| Formula | Space group | Method | Elastic Debye temperature [K] |
|---|---|---|---|
| CaRuAl2 | P4/mmm | SOGGA11 | 433.2 |
| La1 Y3 | P-6m2, #187 | HSE06 | 219.0 |
| Ge1 Ni1 Si1 Zr1 | Pmn21, #31 | PBEsol | 368.9 |
| Mo3 Nb2 Ti1 | Cmm2, #35 | PBEsol | 380.1 |